Calculated properties

Formula, Case, Functional, Remark, net Mo growth per cycle at 400 °C [atoms/nm²]
"thermal (plasma-free) ALD of Mo on Mo(110), MoOF4 + CH3OH chemistry", "doses: 10 Pa for 2 s then 100 Pa for 10 s, with 5 s purges", a mean-field microkinetic model on RPBE//rev-vdW-DF2 (worse than guessing on published processes), "this model missed its lab check; saturation is unsure, as dense layers rebuild the surface; etching; that may be false, as this functional puts deposition too far uphill; etching may be this functional's error", -0.71